Calculated properties

Q: What does PBEsol ΔSCF on r2SCAN geometries give for an Al atom (bonded to 3 O at 1.76 to 1.79 Å and 1 W at 2.81 Å; 3.3 Å from the defect's centre; 2.6 Å into the amorphous Al2O3 from the electrode's outer plane) at Cl on O's site (1.8 Å into the amorphous Al2O3 from the electrode's outer plane) in a stack of W(110)/a-Al2O3/W(110) stack with 6.2 extra O atoms per nm² (remark: atoms' shifts narrowly missed their lab check; one small model of the interface; the stack has a lower, rebuilt form; includes a wider rearrangement of the stack; atoms move off their sites; the frozen core made Al's shifts 12% off in test molecules)?
A: The core-level Al 2p binding-energy shift (relative to the same atom without the defect) is -1.34 eV, the initial-state part of the Al 2p shift (relative to the same atom without the defect) is -0.45 eV and the final-state (screening) part of the Al 2p shift (relative to the same atom without the defect) is -0.89 eV.

Q: What does scalar-relativistic Hartree-Fock give for the H–Nb pair (neutral atoms, isolated) (pair energy minus the sum of the isolated-atom energies, lowest state found) (remark: not checked against measurements)?
A: The interaction energy (1.2 Å apart) is 2.612 eV, the interaction energy (1.3 Å apart) is 0.888 eV and the interaction energy (1.4 Å apart) is -0.266 eV.

Q: What does transition-state theory on ωB97M(2)//PBE0-D3(BJ) give for the gas-phase reaction Hf(OEt)4 → Hf(OH)(OEt)3 + C2H4 (remark: not checked against measurements)?
A: The log10 of the high-pressure rate constant in s⁻¹ (200 °C) is -17.4, the log10 of the high-pressure rate constant in s⁻¹ (300 °C) is -12.0 and the log10 of the high-pressure rate constant in s⁻¹ (400 °C) is -8.2.

Q: What does LAK give for the O site occupied by N in a stack of amorphous SiO2 between two Ru(0001) contacts with an extra 1.1 O per nm² (N = 10.5×10¹³ cm⁻², a-SiO2 site coordinated to 2 Si, 9.7 Å from the electrode's outermost plane at interface 1) (remark: one site in one model; includes a wider rearrangement of the stack; a lone defect's would differ; not checked against measurements)?
A: The formation energy at the electrode's Fermi level (against N2 molecules and O2 molecules) is 4.77 eV.

Q: What does HSE06 (partly with r2SCAN force constants) + T-matrix and Boltzmann transport give for Be_Si in 3C-carborundum (F-43m) (q = -2, n_def = 1 × 10²⁰ cm⁻³, no scattering by free carriers) (remark: the same calculation in r2SCAN missed its lab check on dopants that give free carriers; the defect's scattering is probably a little low; the change in the bonds probably reaches beyond the atoms calculated)?
A: The lattice thermal conductivity at 300 K (with only the defect's force-constant change) is 370 W/(m K).

Task: estimate the rev-vdW-DF2 result for MoO2Cl2 adsorbed on Mo(321) precovered with 10.8 H per nm² (1.11 nm² cell) (remark: a pose with a barely broken bond is lower; an adsorbed state may be short-lived; it may split as it lands).
Answer: shortest bond from adsorbate Mo to surface Mo 2.60 Å, shortest bond from adsorbate Cl to surface Mo 2.47 Å, shortest bond from adsorbate O to surface Mo 2.01 Å, longest Mo-Cl bond length within the adsorbate 2.43 Å and longest Mo-O bond length within the adsorbate 2.12 Å

Q: What does ωB97M-V/SMD//B3LYP-D4 give for the aqueous cleavage of the Ga-O bond of Ga(OH)2(H2O)-OIn(OH)2(H2O) (a cluster model of an oxide of In, Ga, Zn or Sn, such as IGZO or ITO) by oxalic acid (plus 3 explicit H2O, etchant conc. 1 M, route beginning with attachment of the incoming group to the metal) (remark: this method missed its lab check; includes the metal's uptake of water; the metal may hold too few waters; forms with a further bridge, which can be much lower, were left out)?
A: The Gibbs energy of the reactant complex relative to the separated reactants (25 °C) is -7.7 kJ/mol, the Gibbs energy of the first transition state relative to the separated reactants (Ga-O forms, 25 °C) is 24.8 kJ/mol, the Gibbs energy of the first intermediate relative to the separated reactants (with the bond whole and a new group other than water on the metal, 25 °C) is -52.6 kJ/mol, the Gibbs energy of the second transition state relative to the separated reactants (2 H transfers, 25 °C) is -18.7 kJ/mol, the Gibbs energy of the second intermediate relative to the separated reactants (with the bond whole and a new group other than water on the metal, 25 °C) is -18.9 kJ/mol and the Gibbs energy of the third transition state relative to the separated reactants (Ga-O breaks, 25 °C) is -9.7 kJ/mol.

Q: What does ωB97M-V without VV10//ωB97X-D3(BJ) give for gaseous InMe2(OH) (name: hydroxodimethylindium)?
A: The dipole moment is 2.45 D.

Task: estimate the r²SCAN result for an O atom (bonded to 1 In and 2 Ga; 3.93 Å from the defect) at an O vacancy holding one H (charge +1; as H on metal; the missing O was bonded to 2 In and 1 Ga; nearest metals Ga at 1.7 Å, In at 2.1 Å, In at 3.3 Å, In at 3.5 Å and Ga at 3.6 Å) in amorphous In-Ga-Zn-O (In:Ga:Zn = 2:3:1) (remark: not checked against measurements; a learned potential made the glass; without the cell's charged background, about 0.2 eV higher per unit of positive charge; with the core hole its sign may differ).
Answer: initial-state O 1s binding-energy shift (relative to its element's mean in the defect-free film) 0.17 eV and initial-state O 1s binding-energy shift (relative to the same atom without the defect) 0.01 eV

Task: estimate the r2SCAN+rVV10 result for the reaction O-H* + Hf(NMe2)4 → O-Hf(NMe2)3* + HNMe2 (Hf(NMe2)4 = tetrakis(dimethylamido)hafnium) at a full inhibitor layer of (dimethylamino)trimethylsilane (bound by SiMe3(NMe2) + H* → SiC3H9* + C2H7N; 3.4 per nm²) on a-InGaZnO4 with a surface OH coverage of 6.9 per nm² (lateral cell area: 1.16 nm²) (remark: not checked against measurements; a surface atom is drawn up, over an unknown barrier; one patch of a glass that a learned potential made; the slab has a lower form).
Answer: reaction energy (from the separated reactants to the adsorbed products) 0.73 eV and reaction energy (from the separated reactants to the separated products) 0.70 eV

Q: What does a collision-limit estimate on ωB97M(2)//PBE0-D3(BJ) give for the gas-phase reaction Cu(hfac)(NH3) → Cu(hfac) + NH3 (hfac: hexafluoroacetylacetonato) (remark: not checked against measurements)?
A: The log10 of an upper bound on the high-pressure rate constant in s⁻¹ (200 °C) is 0.8, the log10 of an upper bound on the high-pressure rate constant in s⁻¹ (300 °C) is 3.6 and the log10 of an upper bound on the high-pressure rate constant in s⁻¹ (400 °C) is 5.6.

Task: estimate the HSE06 on r2SCAN geometries result for β-phase Ga2O3 (C2/m) at a doping level of 3.2×10²¹ cm⁻³ (Al substituting for 8.33% of the Ga atoms) (r2SCAN cell dimensions of the dopant-free crystal, periodic neutral dopants on 6-coordinate sites with O ligands, local point group m, spin-orbit effects excluded) (remark: not checked against measurements; another form is close in energy, and other methods may prefer it).
Answer: shift of the valence band edge on doping (aligned at the host's cores) 0.044 eV, spectral weight kept by the valence band edge 98 %, share of the valence band edge on Al 0.1 %, shift of the conduction band edge on doping (aligned at the host's cores) 0.093 eV, spectral weight kept by the conduction band edge 99 % and share of the conduction band edge on Al 2.1 %

Q: What does HISS give for a Si dangling bond (backed by two Ge and one O) with added H near the interface of HfO2/SiO2 on Si0.75Ge0.25(001) strained to Si (depth 0.4 Å in Si0.75Ge0.25, interface 4 = lower (001) Si0.75Ge0.25 face meeting SiO2) (remark: one site in one model; a lower structure may be missing; the same calculation in HSE06 missed its lab check)?
A: The passivation reaction energy (negative if exothermic) exchanging atoms with H2 molecules (Fermi level at mid-gap of Si0.75Ge0.25) is -1.45 eV.

Task: estimate the HSE06 on r2SCAN geometries result for an O atom (bonded to 1 In and 3 Zn; 2.85 Å from the defect) at an O vacancy holding one H (charge -1; as H on metal; the missing O was bonded to 4 Zn; nearest metals Zn at 1.3 Å, Zn at 1.7 Å, Zn at 1.7 Å, Zn at 2.8 Å and In at 3.3 Å) in a-InZnO (In:Zn = 1:3) (remark: such values missed their lab check; a learned potential made the glass; it may ionize in a larger cell; metals trap two of the electrons, and in HSE06 such forms are almost never as stable as charge +1; includes a lasting rearrangement of the glass).
Answer: quadrupole coupling C_Q of ¹⁷O 2.44 MHz

Q: What does ωB97X-D3(BJ) give for gaseous Rh(MeCp)(CO)2 (name: dicarbonyl(methylcyclopentadienyl)rhodium)?
A: The Hirshfeld charge on the Rh atom is 0.21 e, the Hirshfeld charge on the methylcyclopentadienyl ligand is -0.07 e and the Hirshfeld charge on each carbonyl ligand is -0.07 e.

Task: estimate the r²SCAN result for the Σ5 (430)/(100)[001] asymmetric tilt grain boundary in diamond-cubic Ge.
Answer: radius of the largest interstitial hole, to the nearest nucleus 2.65 Å

Task: estimate the LAK on r2SCAN geometries result for an O atom (bonded to 3 Ga; 3.98 Å from the defect) at an O vacancy holding one H (charge -1; as H on metal; the missing O was bonded to 3 Ga; nearest metals Ga at 1.7 Å, Ga at 1.9 Å, Ga at 2.2 Å, Ga at 2.7 Å and Ga at 3.2 Å) in amorphous Ga2O3 (remark: such values missed their lab check; a learned potential made the glass; metals trap two of the electrons, and in HSE06 such forms are almost never as stable as charge +1).
Answer: quadrupole coupling C_Q of ¹⁷O 4.17 MHz

Q: What does r2SCAN-D4//PBE0-D3(BJ) give for the gas-phase reaction BCl2(StBu) → BCl2 + StBu (remark: not checked against measurements)?
A: The bond dissociation enthalpy at 298 K is 407.1 kJ/mol.

Task: estimate the ωB97M-V//PBE0-D3(BJ) result for gaseous MoI4.
Answer: ground-state spin multiplicity 3

Task: estimate the rev-vdW-DF2 result for the reaction CH2CHC(O)CHCHC* + O* → CH2CHC(O)CHCC* + OH* on the Rh(211) surface (remark: not checked against measurements).
Answer: reaction energy (each species adsorbed separately) -0.01 eV

Q: What does RPBE give for F2 over Ru(0001) partly covered by a (2×2) O adlayer of one-quarter monolayer in hcp threefold hollows (coverage 0.99 per nm², reacted: split into 2 × F (on Ru), 1 F-F bond opened)?
A: The shortest bond from adsorbate F to surface Ru is 1.95 Å.

Task: estimate the RPBE//r2SCAN+rVV10 result for the reaction Sc* + F* + CH4(g) → Sc(CH3)* + HF(g) at a top Sc atom (originally bonded to 5 F) on ScF3(100) at its fivefold site (1.62 nm² cell) (remark: not checked against measurements; a state may be metastable).
Answer: reaction energy of the ligand's uptake 3.40 eV

Q: What does RPBE//rev-vdW-DF2 give for PF2* -> PF* + F* on RhSi(011) with the MnP structure, Si-terminated, in the b < a < c setting?
A: The activation barrier from the adsorbed reactant is 0.33 eV.

Q: What does r2SCAN on r2SCAN+rVV10 geometries give for an Al atom (in CH3AlCl; bonded to C and Cl, and to 2 O of the surface) of the adsorbed product of the step O-H* + AlMe2Cl → O-AlMeCl* + CH4 on α-cristobalite SiO2(101) with 4.9 single silanols per nm² (coverage 0.61 per nm²) (remark: the product may have lower forms)?
A: The Bader charge of Al (ground state) is 2.40 e, the Bader charge of Al (with the core hole, counting its charge) is 2.66 e and the adsorbate's gain of Bader electrons with the core hole (which overstates the charge transfer) is 0.25.